{"compound": "Pm-3m BaZrO3(100) on I-42d AgInTe2(001)", "method": "r²SCAN+rVV10", "ideal work of separation [J/m2]": 0.383, "shortest film–substrate distance [angstrom]": 2.17, "interface dipole (ID) [eV]": -2.54}
{"compound": "Im-3m Nb(110) on Im-3m W(110)", "method": "r²SCAN+rVV10", "ideal work of separation [J/m2]": 6.61, "shortest film–substrate distance [angstrom]": 2.82, "contact potential difference [eV]": -0.172}
{"compound": "Te (10-10) on InSe (0001) [P6₃/mmc]", "method": "r²SCAN+rVV10", "ideal work of separation [J/m2]": 0.243, "shortest film–substrate distance [angstrom]": 3.49, "interface dipole (ID) [eV]": -0.104}
{"compound": "InVO₄ (010) on WSe₂ (0001)", "method": "r²SCAN+rVV10", "ideal work of separation [J/m2]": 0.195, "shortest film–substrate distance [angstrom]": 3.12, "interface dipole (ID) [eV]": 0.374}
{"compound": "YZn (110) on Ba₂Nb₅O₉ (001)", "method": "r²SCAN+rVV10", "ideal work of separation [J/m2]": 1.87, "shortest film–substrate distance [angstrom]": 2.28, "contact potential difference [eV]": 0.658}
{"compound": "Fd-3m MgCu2(100) on P63mc Ru7B3(10-10)", "method": "r²SCAN+rVV10", "ideal work of separation [J/m2]": 3.80, "shortest film–substrate distance [angstrom]": 2.01, "contact potential difference [eV]": -0.516}
{"compound": "Fe (111) on AlB₂ (0001)", "method": "r²SCAN+rVV10", "ideal work of separation [J/m2]": 3.73, "shortest film–substrate distance [angstrom]": 2.35, "contact potential difference [eV]": -0.164}
{"compound": "P-3m1 La2O2Se(01-11) on Pm-3m PbTiO3(100)", "method": "r²SCAN+rVV10", "ideal work of separation [J/m2]": 1.41, "shortest film–substrate distance [angstrom]": 1.97, "interface dipole (ID) [eV]": -0.569}
{"compound": "W₅Si₃ (110) on W₂B (211)", "method": "r²SCAN+rVV10", "ideal work of separation [J/m2]": 5.09, "shortest film–substrate distance [angstrom]": 2.08, "contact potential difference [eV]": -0.190}
{"compound": "Fm-3m InTe(111) on P63/mmc SrAgP(0001)", "method": "r²SCAN+rVV10", "remark": "this method failed a lab check: work of separation", "ideal work of separation [J/m2]": 1.09}
{"compound": "I4/mmm Ca2ZnN2(001) on F-43m GaSb(110)", "method": "r²SCAN+rVV10", "ideal work of separation [J/m2]": 0.664, "shortest film–substrate distance [angstrom]": 1.93, "interface dipole (ID) [eV]": -2.12}
{"compound": "rhombohedral Al₂O₃ (0001) on NaBiO₃ (0001)", "method": "r²SCAN+rVV10", "ideal work of separation [J/m2]": 1.21, "shortest film–substrate distance [angstrom]": 1.91, "interface dipole (ID) [eV]": 2.34}
{"compound": "ScB₁₂ (110) on WC (10-10)", "method": "r²SCAN+rVV10", "ideal work of separation [J/m2]": 4.41, "shortest film–substrate distance [angstrom]": 1.57, "contact potential difference [eV]": -0.464}
{"compound": "ZrSiS (001) on FePt (001), fit 2", "method": "r²SCAN+rVV10", "ideal work of separation [J/m2]": 2.10, "shortest film–substrate distance [angstrom]": 2.25, "contact potential difference [eV]": 0.262}
{"compound": "YPd₃ (100) on Nb₃B₂ (100)", "method": "r²SCAN+rVV10", "ideal work of separation [J/m2]": 4.36, "shortest film–substrate distance [angstrom]": 2.14, "contact potential difference [eV]": 1.34}
{"compound": "Pnma GeSe(100) on P41212 TeO2(100)", "method": "r²SCAN+rVV10", "ideal work of separation [J/m2]": 0.607, "shortest film–substrate distance [angstrom]": 1.90, "interface dipole (ID) [eV]": 0.853}
{"compound": "KMgF₃ (100) on BaO (100)", "method": "r²SCAN+rVV10", "ideal work of separation [J/m2]": 1.88, "shortest film–substrate distance [angstrom]": 2.06, "interface dipole (ID) [eV]": 1.37}
{"compound": "PbSe (100) on Li₃TaO₄ (001)", "method": "r²SCAN+rVV10", "ideal work of separation [J/m2]": 0.608, "shortest film–substrate distance [angstrom]": 2.85, "interface dipole (ID) [eV]": -0.223}
{"compound": "K₂O (111) on AlGaAs₂ (100) [zincblende (110)]", "method": "r²SCAN+rVV10", "ideal work of separation [J/m2]": 0.295, "shortest film–substrate distance [angstrom]": 3.31, "interface dipole (ID) [eV]": -2.01}
{"compound": "AgLaOS (001) on LaSF (001), fit 2", "method": "r²SCAN+rVV10", "ideal work of separation [J/m2]": 1.15, "shortest film–substrate distance [angstrom]": 2.66, "interface dipole (ID) [eV]": -0.329}
{"compound": "Ba₃TiS₅ (001) on PtGeSe (010)", "method": "r²SCAN+rVV10", "ideal work of separation [J/m2]": 0.763, "shortest film–substrate distance [angstrom]": 2.46, "interface dipole (ID) [eV]": -2.31}
{"compound": "Pm-3m NiAl(110) on F-43m ZnS(110)", "method": "r²SCAN+rVV10", "remark": "this method failed a lab check: work of separation", "ideal work of separation [J/m2]": 0.892}
{"compound": "TiAl (101) on CdAs₂ (110)", "method": "r²SCAN+rVV10", "remark": "this method failed a lab check: work of separation", "ideal work of separation [J/m2]": 1.96}
{"compound": "B (01-12) on SnO₂ (100)", "method": "r²SCAN+rVV10", "ideal work of separation [J/m2]": 3.43, "shortest film–substrate distance [angstrom]": 1.41, "interface dipole (ID) [eV]": -0.542}